First-principles data

Pt4Mn3Fe [I4/mmm], on the lattice of Ni4Mn3Fe
functional: DFT (PBEsol)
density of states within about 0.2 eV of the Fermi level: 1.233 states/eV per atom
spin polarisation near the Fermi level: 20.24 %
shear modulus (Hill average): 166.9 GPa
Young's modulus (Hill average): 449.6 GPa
elastic constant C11: 624.4 GPa
elastic constant C12: 428.1 GPa

SrAuSi2 [Cmcm]
functional: r2SCAN+SOC
density of states within about 0.2 eV of the Fermi level: 0.335 states/eV per atom

IrNa2F6 [P-31m]
functional: SOGGA
density of states within about 0.2 eV of the Fermi level: 0.832 states/eV per atom
spin polarisation near the Fermi level: -97.93 %
largest spin moment on one atom: 0.694 μB

MnRh [Pm-3m]
functional: TM
density of states within about 0.2 eV of the Fermi level: 0.721 states/eV per atom
mean Fermi velocity: 4.233 10⁵ m/s
spin polarisation near the Fermi level: 81.36 %
largest spin moment on one atom: 3.470 μB
lab value: MnRh (tetragonal CuAu (L1_0) type, P4/mmm): ordered moment = 2.3 μB (for Mn, 77 K, neutron diffraction)

NiAs-type BeTe [P63/mmc], at 20 GPa
functional: WC
density of states within about 0.2 eV of the Fermi level: 0.160 states/eV per atom
mean Fermi velocity: 6.873 10⁵ m/s

Sr2Zn3Al5 [P-4m2], +3% biaxial strain in the (110) plane
functional: DFT (PBEsol)
density of states within about 0.2 eV of the Fermi level: 0.379 states/eV per atom
energy relative to the unstrained cell: 12.42 meV/atom
mean in-plane stress, positive in tension: 3.218 GPa

SnO2 [Fm-3m], same cell size and shape as PbO2
functional: rSCAN
density of states within about 0.2 eV of the Fermi level: 0.265 states/eV per atom
mean Fermi velocity: 1.545 10⁵ m/s

PtCe [Cmcm], +3.6% strain applied along the [100] axis
functional: DFT (PBEsol)
density of states within about 0.2 eV of the Fermi level: 3.271 states/eV per atom
mean Fermi velocity: 1.217 10⁵ m/s
spin polarisation near the Fermi level: 50.71 %
largest spin moment on one atom: 0.379 μB
energy relative to the unstrained cell: 5.904 meV/atom
uniaxial stress, positive in tension: 2.201 GPa

Al2PdFe [P4/mmm]
functional: HSE12s
density of states within about 0.2 eV of the Fermi level: 0.194 states/eV per atom
mean Fermi velocity: 7.628 10⁵ m/s
shear modulus (Hill average): 107.6 GPa
Young's modulus (Hill average): 269.6 GPa
elastic constant C11: 293.7 GPa
elastic constant C12: 145.5 GPa

CuPtPTe2 [Cmc2_1]
functional: r2SCAN-L
density of states within about 0.2 eV of the Fermi level: 0.239 states/eV per atom

Mn4Co5 [I4/mmm]
functional: DFT (PBEsol)
density of states within about 0.2 eV of the Fermi level: 1.379 states/eV per atom
spin polarisation near the Fermi level: 19.89 %
largest spin moment on one atom: 2.298 μB

WC-type NbN [P-6m2], at a pressure of 1.5 GPa
functional: r2SCAN meta-GGA
density of states within about 0.2 eV of the Fermi level: 0.090 states/eV per atom
enthalpy relative to the P63/mmc structure: -240.8 meV/atom

HfTaW2Si4 [Pmmm]
functional: OFR2
density of states within about 0.2 eV of the Fermi level: 0.531 states/eV per atom

NbIr [P4/mmm], +2% uniaxial strain along [001]
functional: GW (G0W0 from PBEsol)
density of states within about 0.2 eV of the Fermi level: 0.833 states/eV per atom
mean Fermi velocity: 6.320 10⁵ m/s

In4Bi [Cmce]
functional: DFT (PBEsol)
remark: doubtful
density of states within about 0.2 eV of the Fermi level: 0.439 states/eV per atom

Pb5Pt2 [R-3m]
functional: BEEF-vdW
density of states within about 0.2 eV of the Fermi level: 0.508 states/eV per atom